Nb [Im-3m], isolated 1.17 nm thick (110) slab, 5-atomic-layer slab, ordered F adsorption on the top side at a coverage of 6.4 × 10¹⁴ atoms/cm² / DFT-r2SCAN / F height above the topmost atom of the film 1.38 Å / d_min(F_ads–Nb) 2.21 Å